Simulation summary

InSe3 (#1), Bi(Se) center (site 6 of 6), 2.78% Bi doping by LDA -> calculated E_LUMO − E_HOMO 0.020 eV
Ce2SeF4 (#166), Cl(F) center (6-fold site), 25% Cl doping by GGA-PBEsol -> total spin magnetic moment of the cell 2 Bohr magnetons, maximum spin magnetic moment on a single atom 0.920 Bohr magnetons